Computed values

With DFT-r2SCAN, we obtain for Cu8Ga (I4/mmm, No. 139) an energy of formation of -0.05 eV/atom.

Calculations on Ca4S3 (R-3m, No. 166) with DFT-PBEsol yield an energy of formation of -1.87 eV/atom.

Calculations on Cu2CdSnS3Se (Cc) with r²SCAN-L (remark: doubtful: it includes the strain energy of another functional's geometry) yield an energy of formation of -0.41 eV/atom.

With AM05, we obtain for Ni4SiGe (Pmn21) (remark: doubtful: it includes the strain energy of another functional's geometry) an energy of formation of -0.52 eV/atom.

With OFR2, we obtain for Nb6GeSb (Pm-3, No. 200) an energy of formation of -0.31 eV/atom.

With RPA@r²SCAN, we obtain for Ba2WTiO6 (Fm-3m) an energy of formation of -2.98 eV/atom.

With DFT-r2SCAN, we obtain for Zr3Pt4As4 (I-42m, No. 121) an energy of formation of -0.94 eV/atom.

Calculations on Fe7Ni (Fm-3m, No. 225) with DFT-r2SCAN (remark: not the ground state) yield an energy of formation of 0.07 eV/atom.

Calculations on L12 AgCu3 with WC yield an energy of formation of 0.10 eV/atom.

With DFT (LDA), we obtain for Ti2ZrSe2Te4 (P3m1) (remark: doubtful: it includes the strain energy of another functional's geometry) an energy of formation of -0.72 eV/atom.

With DFT-PBEsol, we obtain for Y2ScIrAl3Sn2 (Amm2, No. 38) an energy of formation of -0.81 eV/atom.

With DFT (LDA), we obtain for Pt2PbSi2 (P6_3/mmc, No. 194) an energy of formation of -0.47 eV/atom.

With DFT-PBEsol, we obtain for In5AlP4Sb2 (P3m1, No. 156) an energy of formation of -0.15 eV/atom.

Calculations on LiNbS2 (P-6m2, No. 187) with RPA@r²SCAN yield an energy of formation of -1.52 eV/atom.

Calculations on Cs2K2HfS4 (C222, No. 21) with DFT-r2SCAN yield an energy of formation of -1.54 eV/atom.

Calculations on TaMnAu6 (C2/m, No. 12) with BEEF-vdW yield an energy of formation of 0.01 eV/atom.

With r²SCAN+rVV10, we obtain for FeGe4O4 (Ibam, No. 72) an energy of formation of -0.80 eV/atom.

Calculations on Cs2NaRhF6 (Fm-3m, No. 225) with PET-MAD-S 1.6 (machine-learned potential) yield an energy of formation of -2.67 eV/atom.

Calculations on BiNiO3 (R3m, No. 160) with MS-B86bl (remark: doubtful: it includes the strain energy of another functional's geometry) yield an energy of formation of -0.82 eV/atom.

Calculations on AgIrS2 (P-3m1, No. 164) with DFT-PBEsol yield an energy of formation of -0.20 eV/atom.

Calculations on Ba2GaAgO4 (P4/mmm) with DFT-r2SCAN yield an energy of formation of -2.18 eV/atom.

With MACE-MPA-0 (machine-learned potential), we obtain for RbAlHf2O6 (P4/mmm, No. 123) an energy of formation of -3.07 eV/atom.

With TM, we obtain for CaRhFeP2 (I-4m2, No. 119) an energy of formation of -0.87 eV/atom.

With DFT-r2SCAN, we obtain for Sn4Hg3PbSe2Te6 (Pm, No. 6) (remark: doubtful: it includes the strain energy of another functional's geometry) an energy of formation of -0.23 eV/atom.